First-principles data

| formula | space group | system | method | result |
|---|---|---|---|---|
| tetragonal Cu5Sc3 | P4/mmm | - | PBEsol | density 6.24 g/cm³; energy above competing phases 15 meV/atom; states at Fermi level 0.63 per eV per atom |
| CaCu5-type Cu5Y | P6/mmm | - | r2SCAN | density 7.74 g/cm³; energy above competing phases -34 meV/atom; cohesive energy 4.13 eV/atom; states at Fermi level 0.47 per eV per atom |
| TiW2Au | P4/nmm | - | r2SCAN | density 15.46 g/cm³; energy above competing phases 42 meV/atom; cohesive energy 6.21 eV/atom; states at Fermi level 0.50 per eV per atom |
| monoclinic Zr5N6 | C2/m | - | r2SCAN | density 6.23 g/cm³; cohesive energy 6.97 eV/atom; states at Fermi level 0.216 per eV per atom |
| V3Ni4 | I4/mmm | - | r2SCAN | density 8.06 g/cm³; energy above competing phases 53 meV/atom; cohesive energy 4.82 eV/atom; states at Fermi level 0.84 per eV per atom |
| triclinic Ca4Ni4CrO28P7 | P1 | - | r2SCAN+U | density 3.66 g/cm³ |
| CuFeO3 | Pnma | - | r2SCAN+U | density 5.36 g/cm³; energy above competing phases 102 meV/atom |
| orthorhombic NiTaP | Pnma | - | r2SCAN | density 11.76 g/cm³; energy above competing phases 0 meV/atom; cohesive energy 6.14 eV/atom; states at Fermi level 0.13 per eV per atom |
| triclinic Mg2Li2Si3Te3Se6 | P1 | - | r2SCAN | density 3.83 g/cm³; energy above competing phases 74 meV/atom; cohesive energy 3.42 eV/atom |
| tetragonal ReCaKO5 | P4/nmm | - | r2SCAN | density 3.95 g/cm³; energy above competing phases -1 meV/atom; cohesive energy 5.43 eV/atom |
| hexagonal In2Ti5B8 | P-6m2 | - | r2SCAN | density 5.61 g/cm³; cohesive energy 6.09 eV/atom; states at Fermi level 0.312 per eV per atom |
| monoclinic Ta3CdHgTl3O14 | C2/c | - | PBEsol | density 9.73 g/cm³; energy above competing phases 5 meV/atom |
| trigonal In2Ta7C6 | P-3m1 | - | r2SCAN | density 13.24 g/cm³; energy above competing phases 30 meV/atom; cohesive energy 7.67 eV/atom; states at Fermi level 0.26 per eV per atom |
| rhombohedral Sn5Te6 | R-3m | - | r2SCAN | density 6.27 g/cm³; energy above competing phases -1 meV/atom; cohesive energy 2.97 eV/atom; states at Fermi level 0.44 per eV per atom |
| triclinic IrRu3HTe8 | P-1 | spin-unpolarized | r2SCAN | density 9.19 g/cm³; cohesive energy 3.80 eV/atom; states at Fermi level 0.222 per eV per atom |
| tetragonal CoCuO2 | P42/mmc | - | r2SCAN+U | density 5.67 g/cm³; energy above competing phases 63 meV/atom |